According to r2SCAN+rVV10, RbNiNpS3 [P21/m] has a states at the Fermi level of 0.23 per eV per atom.
According to r2SCAN meta-GGA, Sr2Co2Ge2N [C2/m, no. 12] has a states at the Fermi level of 0.50 per eV per atom.
According to r2SCAN+U+rVV10, NaFe3Cl12 [R3c, no. 161] has a states at the Fermi level of 0.48 per eV per atom.
According to r2SCAN meta-GGA, HfNi3 [P6_3/mmc, no. 194] has a states at the Fermi level of 0.27 per eV per atom.